Simulation summary

compound & space group & case & functional & result \\
\hline
Sc$_{4}$In$_{3}$N$_{7}$ & R3m & -1.5% strain applied along the [0001] axis & DFT-r2SCAN & energy relative to the unstrained structure 3.010 meV atom⁻¹; uniaxial stress (tension positive) -5.381 GPa \\
zinc-blende BeSe & F-43m & +0.5% biaxial strain in the (001) plane & GFN1-xTB (tight binding) & energy relative to the unstrained structure 0.442 meV atom⁻¹; mean in-plane normal stress in the tension-positive convention 0.842 GPa \\
thortveitite-type In$_{2}$Si$_{2}$O$_{7}$ & - & -2.4% strain applied along the [010] axis & PET-OMAD-S (machine-learned potential) & energy relative to the unstrained structure 2.708 meV atom⁻¹; uniaxial stress (tension positive) -3.002 GPa \\
In$_{4}$N$_{2}$PAs & I$\bar{4}$ & biaxially strained by +3% in the (001) plane & r2SCAN+rVV10 & energy relative to the unstrained structure 10.44 meV atom⁻¹; mean in-plane normal stress in the tension-positive convention 2.662 GPa \\
delafossite AgAlO2 & R-3m & +4.5% shear strain between [0001] and [11-20] & DFT-r2SCAN & energy relative to the unstrained structure 1.217 meV atom⁻¹; shear stress 0.794 GPa \\
Ge$_{2}$N$_{2}$O & Cmc2$_{1}$ & biaxially strained by +0.8% in the (001) plane & DFT-PBEsol & energy relative to the unstrained structure 1.101 meV atom⁻¹; mean in-plane normal stress in the tension-positive convention 1.607 GPa \\
TeSe2 & R-3m & +1.5% uniaxial strain along [1-100], other dimensions held & optPBE-vdW & energy relative to the unstrained structure 1.287 meV atom⁻¹; uniaxial stress (tension positive) 0.985 GPa \\
CuAlTe2 & I-42d & -2.4% biaxial strain in the (001) plane, other dimensions held & optB86b-vdW+U & energy relative to the unstrained structure 11.72 meV atom⁻¹; mean in-plane normal stress in the tension-positive convention -2.971 GPa \\
graphite (C) & P63/mmc & +2% uniaxial strain along [1-100], other dimensions held & r2SCAN+rVV10 & energy relative to the unstrained structure 11.67 meV atom⁻¹; uniaxial stress (tension positive) 21.08 GPa \\
ZrO2 & P42/nmc & -1% uniaxial strain along [001] & DFT-r2SCAN & energy relative to the unstrained structure 1.043 meV atom⁻¹; uniaxial stress (tension positive) -3.000 GPa \\
InAl2NAs2 & P3m1 & -1.5% biaxial strain in the (0001) plane & vdW-DF3-opt2 & energy relative to the unstrained structure 5.112 meV atom⁻¹; mean in-plane normal stress in the tension-positive convention -2.637 GPa \\
Bi$_{2}$Se$_{2}$IBr & Pm & +0.8% strain applied along the [001] axis & rVV10 & energy relative to the unstrained structure 0.203 meV atom⁻¹; uniaxial stress (tension positive) 0.236 GPa \\